Simulation summary

| Crystal | Space group | System | Functional | Remark | Classical migration barrier in the [100] direction (no zero-point correction) [eV] | Em along [100] (incl. r2SCAN ZPE) [eV] |
|---|---|---|---|---|---|---|
| ZrSi2 | Cmcm | Ar_{i} diffusion, at rest Ar takes a site of Si and pushes that atom out | PBEsol on rescaled r2SCAN geometries | not checked against measurements; the small cell strains the saddle, raising its energy; reaching this path from the most stable site may cost more | 0.78 | 0.76 |